Compound & Space group & Functional & Result \\
\hline
Al$_4$Au$_8$La & I4/mmm & r²SCAN & electronic density of states N(E$_F$) with SO coupling 0.37 per eV per atom \\
Nb4VIr5 & P4/mmm & r²SCAN & electronic density of states N(E$_F$) with SO coupling 0.74 per eV per atom; cohesive energy E$_c$ including the spin-orbit interaction 6.79 eV per atom \\
KCd4SbP2 & R-3m & r2SCAN+rVV10 & electronic density of states N(E$_F$) with SO coupling 0.002 per eV per atom \\
La3Bi2S & P-3m1 & r2SCAN+rVV10 & electronic density of states N(E$_F$) with SO coupling 0.40 per eV per atom \\
Ta4Nb2Au3C3 & C2/c & r²SCAN & electronic density of states N(E$_F$) with SO coupling 0.51 per eV per atom \\
LaSeSn & I4/mmm & r2SCAN+rVV10 & electronic density of states N(E$_F$) with SO coupling 0.47 per eV per atom \\
AuMg$_2$Sr$_2$ & C2/c & r²SCAN & electronic density of states N(E$_F$) with SO coupling 0.64 per eV per atom \\
EuAu2GeSi & I4mm & r²SCAN & electronic density of states N(E$_F$) with SO coupling 0.60 per eV per atom \\